Within DFT-PBEsol, Co [Fm-3m] is found to have an atomic magnetic moment of Co of 1.66 μB.